Computed values

r2SCAN+rVV10//rev-vdW-DF2 predicts that the step with initial state cyclo[C(C(C)(CH3))CCC(CH)CHCH]* and final state cyclo[C(C(C)(CH3))CCC(C)CHCH]* + H* on Ru (0001) (remark: the same calculation in rev-vdW-DF2 missed its lab check) has an activation energy (E_a) relative to the adsorbed reactant state of 0.53 eV.
optB88-vdW//rev-vdW-DF2 predicts that CH3C(O)CC(CH3)O* → CH3CCC(CH3)O* + O* on Mo(110) (remark: the same calculation in rev-vdW-DF2 missed its lab check) has an activation energy (E_a) relative to the adsorbed reactant state of 0.32 eV.